DFT results

Q: What does HSE06 at r2SCAN's lattice give for a H interstitial next to Na incorporated on the Cd sublattice in zinc blende CdTe (F-43m) (0 charge state, C_3v configuration)?
A: The H–Te bond length at the defect (64-site supercell, single k-point) is 1.661 Å and the ⟨d(Na–Te)⟩ (defect Na, 3 neighbors, 64-site cell, 1 k-point) is 2.977 Å.